According to r²SCAN-D4, ZSM-22-type SiO2 (TON) with 11 CF2 linkages has a bulk modulus B of 47.8 GPa and a H2O binding energy (BE) of 43.3 kJ/mol.

According to r²SCAN+rVV10, LaLiSb2 [P4/nmm, No. 129] has a magnetization M of 0.00 Bohr magnetons per atom.

According to r²SCAN+rVV10, the (0001) surface of InGeSbO6 [P312] (another cut) (remark: may be polar) has a surface energy per unit area of 2.69 J m⁻².

According to r²SCAN, V2ZrCaO8 [I-4m2, No. 119] has a density of 3.97 g/cm³, an energy relative to competing phases of -11 meV/atom and an atomisation energy per atom of 6.39 eV atom⁻¹.

At the VASP (PBEsol with hybrid band edges) level, zinc-doped AlSb with a dopant concentration of 10^19.76 cm⁻³, annealed at 450 °C after growth at 900 °C, an anion share of 1 and a hydrogen partial pressure of 10^−1 bar shows a log10 of the free hole concentration p in cm⁻³ of 19.72, a log₁₀ solid solubility (cm⁻³) of 20.31 and a dopant supersaturation of -0.215 eV.

According to r²SCAN, Ge in Si(001) at +4% strain under Sb at Δμ = −0.1 eV has a surface energy per unit area of 0.374 J m⁻², a clearing chemical potential of -1.15 eV, a mean value of the surface stress of 0.242 N/m and a separation from the nearest phase boundary of 0.97 eV.

According to VASP (PBEsol), GaN with 48% AlN, doped with 10^15.2 cm⁻³ Mg, grown at 1400 °C with anion share 1 and 10^0 bar of hydrogen, annealed at 900 °C (remark: hydrogen from H2 or its compound with the anion, whichever gives it the lower chemical potential) has an acceptor energy level of 0.234 eV.

At the RPBE level, the PtIr2Ni2 (001) surface [I4/mmm, No. 139] shows a ΔE_N (RPBE) of -0.18 eV, a ΔE_O (RPBE) of 0.44 eV and a nitrogen adsorption energy minus oxygen adsorption energy calculated with the RPBE functional of -0.62 eV.

According to HSE06, ThSiSe [Imm2, No. 44] has a volume of 23.5 Å^3/atom.

According to r²SCAN+rVV10, LaOI (lanthanum oxyiodide) [P4/nmm, No. 129] has a density of 5.94 g/cm³, an energy relative to competing phases of -183 meV/atom and an atomisation energy per atom of 5.95 eV atom⁻¹.

According to r²SCAN, bixbyite In2O3 [Ia-3] has a density of 7.04 g/cm³, an energy relative to competing phases of -519 meV/atom and an atomisation energy per atom of 4.51 eV atom⁻¹. In the lab, In2O3 (Ia-3) shows a density of 7.18 g/cm³ (cubic, 298 K) and a cohesive energy of 4.46 eV per atom (heats of formation).

According to r²SCAN, the (011) face of PtGe2 (platinum digermanide) [Pnnm, No. 58] has a work function of 4.71 eV.

According to r²SCAN, Ir4Ru2P3 [I-4m2, No. 119] has a magnetization M of 0.00 Bohr magnetons per atom.

At the r²SCAN level, ZnIr3B2 [Pmmm, No. 47] shows an enthalpy of formation of -0.25 eV atom⁻¹.

According to our DFT code (r²SCAN), C in Si(001) at +2.4% strain under As at Δμ = −0.38 eV has a surface energy per unit area of 0.886 J m⁻², a clearing chemical potential of -0.921 eV, a mean value of the surface stress of 2.00 N/m and a separation from the nearest phase boundary of 0.50 eV.

At the PET-MAD corrected by r²SCAN+rVV10, by classical dynamics level, Ag2BaS2 [P-3m1, No. 164] (element: Ag, temperature: 600, vacancies: 0) (remark: an upper limit) shows a logarithm of the silver tracer diffusion coefficient D* (or its upper limit) in the pristine crystal at 600 K of -6.27 log₁₀ of cm²/s and a log10 partial ionic conductivity of silver at 600 K with no defects introduced (DFT-corrected force-field MD, value or upper bound) of -1.26 S/cm.

According to r²SCAN, the (100) face of WB3 (tungsten triboride) [C2/m, No. 12] has a work function of 5.27 eV.

According to VASP (PBEsol), GaP with 20% AlP, doped with 10^17.85 cm⁻³ Be, grown at 1000 °C with anion share 0.45 and 10^−1 bar of hydrogen, annealed at 550 °C has a log10 of the free hole concentration p in cm⁻³ of 17.77, an acceptor energy level of 0.0476 eV, a log10(compensating charge concentration [cm^-3]) of 13.07 and a dopant supersaturation of -1.09 eV.

At the r²SCAN+rVV10 level, the (0001) face of Li2ZrN2 (lithium zirconium nitride) [P-3m1, No. 164] shows an ionization potential (IP) of 2.50 eV.

At the r²SCAN+rVV10 level, LuCCl [C2/m] shows a magnetization M of 0.00 Bohr magnetons per atom.

At the HSE06 level, NbIO6 [P312, No. 149] shows a computed band gap of 3.03 eV.

According to our DFT code (r²SCAN), a cubic GaN crystal with 10^15.8 magnesium atoms per cubic centimeter, grown at 1150 °C and anion share 0.8 in a hydrogen ambient of 10^−1 bar and subsequently heat-treated at 800 °C (remark: hydrogen from H2 or its compound with the anion, whichever gives it the lower chemical potential) has an EF(300 K) of 0.250 eV and an acceptor energy level of 0.127 eV.

At the r²SCAN+rVV10 level, TaAg2KS4 [I-42m, No. 121] shows an enthalpy of formation of -0.82 eV atom⁻¹.

At the HSE06 level, NaLuO2 [I41/amd] shows a computed band gap of 5.73 eV.